Computed values

[r2SCAN meta-GGA] intermetallic Nb6Cu4Ga3 (space group P212121, orthorhombic): spin polarisation of the current, negative for the minority spin = 0.0 %, lowest plasma frequency of any direction = 1.13 eV, highest plasma frequency of any direction = 1.39 eV, resistivity times mean free path = 42.2 10⁻¹⁶ Ω m², resistivity times mean free path, along the best axis = 35.6 10⁻¹⁶ Ω m², resistivity times mean free path, along the worst axis = 47.4 10⁻¹⁶ Ω m²
[r2SCAN+rVV10] lanthanum lutetium bismuth oxide (LaLuBiO2) (space group Imma, orthorhombic): spin polarisation of the current, negative for the minority spin = 0.0 %, root-mean-square Fermi velocity = 3.86 10⁵ m/s, lowest plasma frequency of any direction = 0.12 eV, resistivity times mean free path = 164.4 10⁻¹⁶ Ω m², resistivity times mean free path, along the best axis = 106.4 10⁻¹⁶ Ω m², highest plasma frequency = 1.49 eV
[r2SCAN meta-GGA] intermetallic LaMg3NiIn (space group Cmcm, orthorhombic): spin polarisation of the current, negative for the minority spin = 0.0 %, lowest plasma frequency of any direction = 3.11 eV, highest plasma frequency of any direction = 5.08 eV, resistivity times mean free path = 15.4 10⁻¹⁶ Ω m², resistivity times mean free path, along the best axis = 9.8 10⁻¹⁶ Ω m², resistivity times mean free path, along the worst axis = 23.3 10⁻¹⁶ Ω m²
[r2SCAN meta-GGA] Ta6NbAl (space group R-3m): spin polarisation of the current, negative for the minority spin = 0.0 %, lowest plasma frequency of any direction = 5.05 eV, highest plasma frequency of any direction = 5.21 eV, resistivity times mean free path = 8.8 10⁻¹⁶ Ω m², resistivity times mean free path, along the best axis = 8.5 10⁻¹⁶ Ω m², resistivity times mean free path, along the worst axis = 8.9 10⁻¹⁶ Ω m²